At the v2-sregTM level, Ce4IrSeS2 [No. 10] shows a magnetization M of 0.43 μB/atom.